Computed values

model 2 of the SiO$_2$/Si$_3$N$_4$ interface, Si atom (bonded to 2 O at 1.61 to 1.65 Å and 2 N at 1.72 to 1.76 Å; 0.4 Å into the amorphous SiO2 from the interface) in a stack | r2SCAN ΔSCF on HSE06 geometries (remark: atoms' shifts narrowly missed their lab check; one small model of the interface; the frozen core made Si's shifts 12% too large in test molecules; includes this model's interface dipole) | Si 2p chemical shift from the average binding energy in the bulk-like region of the amorphous Si$_3$N$_4$: 1.03 eV
Al2O3 on Si(001), Si atom (bonded to 3 Si at 2.38 to 2.43 Å; 0.0 Å from the defect's centre; 0.2 Å into the Si from the interface) at a Si dangling bond (backed by three Si) (charge -1; 0.2 Å into the Si from the interface) in a stack | PBEsol ΔSCF on HSE06 geometries (remark: atoms' shifts narrowly missed their lab check; one small model of the interface; the frozen core made Si's shifts 12% too large in test molecules) | Si 2p CLS vs. the same atom with the defect absent: -1.20 eV | initial-state contribution to the Si 2p core-level shift relative to the same atom without the defect: -0.95 eV | contribution of final-state screening to the silicon 2p XPS shift compared with the same atom without the defect: -0.25 eV